HgF2 (space group Fm-3m) by r2SCAN, for its lowest face -> surface energy 0.34 J/m², E_vac − E_VBM for this surface 8.14 eV
tetragonal Heusler Rh2FeSn by r2SCAN, for its lowest face -> surface energy 1.47 J/m², WF 4.61 eV
rock-salt TaC (space group Fm-3m) by r2SCAN, for its lowest face -> surface energy 1.68 J/m², WF 3.59 eV; vs lab value: work function = 3.93 eV (298 K)
Y2Hf2N3 (space group R-3m, no. 166) by r2SCAN, for its lowest face -> surface energy 1.32 J/m², WF 2.86 eV